Calculated properties

Q: What does r2SCAN+rVV10 give for P42/nmc ZrO2(101) on Fm-3m Pt(111) (remark: this method missed its lab check)?
A: The optical dielectric constant of the film along the surface normal is 5.12.